{"compound": "(11-20)-oriented Ga3AsSb2 surface", "space_group": "P3m1", "system": "8.5 Å slab", "method": "DFT (PBEsol)", "surface energy [J/m2]": 0.54}
{"compound": "(001)-oriented Ni2Cu5 surface", "space_group": "C2/m", "system": "14.9 Å slab", "method": "DFT-LDA", "remark": "doubtful: it includes the strain energy of another functional's geometry", "surface energy [J/m2]": 2.36}
{"compound": "(010)-oriented zinc germanium nitride surface", "space_group": "P21/c", "system": "9.6 Å slab", "method": "DFT (PBEsol)", "surface energy [J/m2]": 1.44}
{"compound": "(010)-oriented ordered Sc0.5In0.5N surface", "space_group": "C2/m", "system": "8.1 Å slab", "method": "SevenNet-l3i5 (machine-learned potential)", "surface energy [J/m2]": 1.75}
{"compound": "(110)-oriented B3 zinc oxide surface", "system": "8.0 Å slab", "method": "DFT (PBEsol)", "surface energy [J/m2]": 1.05}
{"compound": "(010)-oriented ordered Hf0.5Zr0.5O2 surface", "space_group": "P21/m", "system": "7.1 Å slab", "method": "SevenNet-l3i5 (machine-learned potential)", "surface energy [J/m2]": 0.88}
{"compound": "Bi2Sb2STe5", "space_group": "Cm", "system": "(010) surface, 8.5 Å film", "method": "PET-MAD-S 1.6 (machine-learned potential)", "surface energy [J/m2]": 0.21}
{"compound": "(001)-oriented fcc nickel hydride surface", "system": "9.2 Å slab", "method": "DFT-LDA", "remark": "doubtful: it includes the strain energy of another functional's geometry", "surface energy [J/m2]": 1.76}
{"compound": "(11-20)-oriented ordered Cd0.5Hg0.5S0.5Se0.5 surface", "space_group": "R3m", "system": "6.4 Å slab", "method": "DFT (PBEsol)", "surface energy [J/m2]": 0.33}
{"compound": "InGaSbAs", "space_group": "R3m", "system": "(11-20) surface, 8.6 Å film", "method": "PBE+D3(BJ)", "remark": "doubtful: it includes the strain energy of another functional's geometry", "surface energy [J/m2]": 0.65}
{"compound": "(100)-oriented MnP-type nickel germanide surface", "system": "5.3 Å slab", "method": "SevenNet-l3i5 (machine-learned potential)", "surface energy [J/m2]": 1.14}
{"compound": "(0001)-oriented GaAlO3 surface", "space_group": "R-3", "system": "17.7 Å slab", "method": "PW91", "remark": "doubtful: it includes the strain energy of another functional's geometry", "surface energy [J/m2]": 1.30}
{"compound": "(100)-oriented rutile titanium dioxide surface", "system": "4.6 Å slab", "method": "rigid-ion Morse (force field)", "surface energy [J/m2]": 1.81, "experimental value": "TiO2 (rutile, P42/mnm): mean surface energy 2.2 J/m² (surface enthalpy)"}
{"compound": "CdO", "space_group": "Fm-3m", "system": "(001) surface, 18.8 Å film", "method": "WC", "remark": "doubtful: it includes the strain energy of another functional's geometry", "surface energy [J/m2]": 0.69, "experimental value": "CdO (Fm-3m): mean surface energy 0.5 J/m² (rough surface enthalpy from heat of dissolution of powder, heat of solution calorimetry)"}
{"compound": "(110)-oriented tantalum tetratelluride surface", "space_group": "P4/mcc", "system": "18.8 Å slab", "method": "DFT (PBEsol)", "remark": "doubtful: it includes the strain energy of another functional's geometry", "surface energy [J/m2]": 0.28}
{"compound": "(100)-oriented Pb2Si3C5 surface", "space_group": "C2", "system": "7.5 Å slab", "method": "PET-OMat-S (machine-learned potential)", "surface energy [J/m2]": 1.28}
{"compound": "ZrSnO4", "space_group": "I41/amd", "system": "(001) surface, 5.2 Å film", "method": "DFT (PBE)", "surface energy [J/m2]": 1.78}
{"compound": "(110)-oriented CsCl-type MgAu surface", "system": "11.5 Å slab", "method": "DFT (PBEsol)", "surface energy [J/m2]": 0.95}
{"compound": "(001)-oriented NaCl-type tin selenide surface", "system": "6.0 Å slab", "method": "BLYP", "remark": "doubtful: it includes the strain energy of another functional's geometry", "surface energy [J/m2]": -0.01}
{"compound": "(11-20)-oriented RuRh surface", "space_group": "R-3m", "system": "6.7 Å slab", "method": "PET-OMAD-S (machine-learned potential)", "surface energy [J/m2]": 2.87}
{"compound": "CdMgO2", "space_group": "R-3m", "system": "(10-10) surface, 4.5 Å film", "method": "DFT (PBEsol)", "surface energy [J/m2]": 1.59}
{"compound": "(110)-oriented orthorhombic silver indium sulfide surface", "system": "10.6 Å slab", "method": "r2SCAN meta-GGA", "surface energy [J/m2]": 0.53}
{"compound": "(010)-oriented HfZrNiP surface", "space_group": "P21/m", "system": "7.2 Å slab", "method": "PET-OMat-S (machine-learned potential)", "surface energy [J/m2]": 2.01}
{"compound": "(010)-oriented Ge2SiC3 surface", "space_group": "Cm", "system": "8.0 Å slab", "method": "SCAN", "remark": "doubtful: it includes the strain energy of another functional's geometry", "surface energy [J/m2]": 1.45}
{"compound": "HgZnSSe", "space_group": "P3m1", "system": "(11-20) surface, 8.1 Å film", "method": "Stillinger-Weber (force field)", "surface energy [J/m2]": 0.79}
{"compound": "CaNi2Si", "space_group": "P63/mmc", "system": "(10-10) surface, 6.8 Å film", "method": "DFT (PBE)", "remark": "doubtful: it includes the strain energy of another functional's geometry", "surface energy [J/m2]": 1.64}
{"compound": "(110)-oriented PtNiSi2 surface", "space_group": "Pmc21", "system": "8.8 Å slab", "method": "DFT-LDA", "surface energy [J/m2]": 1.67}
{"compound": "(100)-oriented PtCu2 surface", "space_group": "C2/m", "system": "11.9 Å slab", "method": "MEAM (force field)", "surface energy [J/m2]": 1.94}
{"compound": "(010)-oriented ordered NiGe0.5Si0.5 surface", "space_group": "Pmn21", "system": "16.0 Å slab", "method": "PET-OMat-S (machine-learned potential)", "surface energy [J/m2]": 1.53}
{"compound": "(001)-oriented B20-type manganese monogermanide surface", "system": "7.0 Å slab", "method": "DFT-LDA", "remark": "doubtful: it includes the strain energy of another functional's geometry", "surface energy [J/m2]": 1.89}
{"compound": "Fe2CoNi", "space_group": "I-4m2", "system": "(100) surface, 3.5 Å film", "method": "MACE-MPA-0 (machine-learned potential)", "surface energy [J/m2]": 2.12}
{"compound": "(11-20)-oriented delta-tungsten mononitride surface", "space_group": "P-6m2", "system": "7.1 Å slab", "method": "DFT (PBE)", "remark": "doubtful: it includes the strain energy of another functional's geometry", "surface energy [J/m2]": 1.84}